Calculated properties

Task: estimate the r2SCAN result for AlV3O9 (C2/c) (remark: without LO-TO splitting).
Answer: highest Γ-point phonon frequency 1053 1/cm

Task: estimate the r2SCAN result for EuPtSi (P213).
Answer: mean on-site force constant Φii of Eu 64 N/m, mean on-site force constant Φii of Pt 185 N/m and mean on-site force constant Φii of Si 183 N/m